We ran r2SCAN on Pt5B (P21/c) and found that its computed electronic band gap is 0.00 eV.
We ran r2SCAN+U+rVV10 on rhombohedral Rb2SrMnI6 (No. 148) and found that its principal component of the electric field gradient at the rubidium site is 1.97 ×10²¹ V/m², its Rb-site field-gradient asymmetry parameter is 0.00, its Rb NQCC (absolute value) is 6.37 MHz, its Rb NQR frequency ν_NQR (highest line) is 3.18 MHz, its principal component of the electric field gradient at the strontium site is 1.55 ×10²¹ V/m² and its Sr-site field-gradient asymmetry parameter is 0.00.
When cubic Ca3Pt4Ga4 (No. 217) is calculated with r2SCAN, the stiffness matrix element C11 is 154 GPa, the stiffness matrix element C12 is 78.4 GPa and the stiffness matrix element C44 is 28.9 GPa.
When orthorhombic Lu2WO6 (No. 19) is calculated with r2SCAN shifted to the HSE06 gap, the refractive index at 589 nm for light polarized along a is 2.19, the refractive index n along [010] at λ = 589 nm is 2.15 and the refractive index for 589 nm light polarised parallel to the c-axis is 2.15.
We ran r2SCAN shifted to the HSE06 gap on K4IrO4 (C2/m) and found that its long-wavelength index of refraction is 1.85, its ε∞ is 3.43, its n at 589 nm is 1.93, its zero-frequency electronic birefringence Δn(0) is 0.285, its birefringence (λ = 589 nm) is 0.351 and its direct absorption onset at α = 1 μm⁻¹ is 2.49 eV.
When rhombohedral CaHf4Se8 (No. 166) is calculated with r2SCAN+rVV10, the lightness in the CIE L*a*b* color space is 64, the redness (a*) is -9, the b* value is -4 and the C* (CIELAB color) is 10.
When O'3-sodium nickelate (No. 12) is calculated with r2SCAN+U, the stiffness matrix element C46 is 21.8 GPa.
We ran r2SCAN on orthorhombic ordered Ba0.375Sr0.625 (No. 65) and found that its PDOS(EF) of barium 5d orbitals per eV per atom of Ba is 1.10 and its PDOS(EF) of strontium 4d orbitals per eV per atom of Sr is 0.77.
We ran r2SCAN on the 193Ir Mössbauer spectrum of La2Ir3Si (R-3m) and found that its Ir Mössbauer shift δ (w.r.t. Ir metal) is 0.55 mm/s.
When rhombohedral BaY3(BO3)4 (No. 155) is calculated with r2SCAN, the PDOS(EF) of barium 5d orbitals per eV per atom of Ba is 0.074, the PDOS(EF) of yttrium 4d orbitals per eV per atom of Y is 0.072, the PDOS(EF) of boron 2p orbitals per eV per atom of B is 0.007 and the PDOS(EF) of oxygen 2p orbitals per eV per atom of O is 0.72.
When tetragonal Sr2Pd3AgGe4 (No. 115) is calculated with r2SCAN, the ħω_p is 4.92 eV, the rms Fermi velocity ⟨v_F²⟩^(1/2) is 6.47 ×10⁵ m/s, the product of electrical resistivity ρ and carrier mean free path λ is 13.7 ×10⁻¹⁶ Ω m², the lowest free-carrier plasma energy is 3.46 eV, the Drude plasma energy (maximum over directions) is 5.51 eV and the best-axis ρλ is 10.7 ×10⁻¹⁶ Ω m².
When trigonal Cs2SnAs2O6 (No. 164) is calculated with r2SCAN, the effective mass of electrons is 0.57 m_e.